First-principles data

crystal & system & functional & remark & result \\
\hline
first intermediate in the aqueous cleavage of the Si-O bond of SiF3-OSO2OH (a cluster model of SiO2 in sulfuric acid) by HF2⁻ & 3 further explicit waters, etchant at 1 mol/L, associative path; at this point: adduct & ωB97M-V/SMD//B3LYP-D4 & - & Wiberg index of the scissile Si–O bond to the leaving group 0.62; IAO-derived charge of the silicon center 2.06 e; IAO charge q(O) of the leaving atom -0.95 e \\
a shorted capacitor of polar (Pca21) Hf0.5Zr0.5O2 (001) between Si-ended CoSi2(001) electrodes & 8 cation planes thick, ordered alloy, fluorite-type CoSi2 strained to fit the film, abrupt single-domain model, polarization counted from cubic fluorite, with 1 O removed for each outermost cation at its top interface, polarized toward the top interface & RPBE on r2SCAN+rVV10 geometries & not checked against measurements; the electrode is strained by up to 5.1%; includes any change in the interface's reconstruction & uncorrected oxygen removal energy at the stoichiometric interface with respect to O2 at 0 K 3.86 eV per O removed \\
O vacancy–NH complex near the amorphous SiO2/amorphous InGaZnO4 interface (model 2) & 1.3 Å from interface 2 on the amorphous InGaZnO4 side & DFT-HSE06 & one site in one model; includes a wider rearrangement of the stack; its depth differs with its charge; this method missed its lab check & trap energy ET − EV for the +2/0 transition, with respect to the a-InGaZnO4 valence band 1.49 eV \\
gas-phase reaction Ti(NiPr2)4 → Ti(NHiPr)(NiPr2)3 + propene & - & r2SCAN-D4//PBE0-D3(BJ) & not checked against measurements & ΔH_298K for the reaction 7.5 kJ mol⁻¹ \\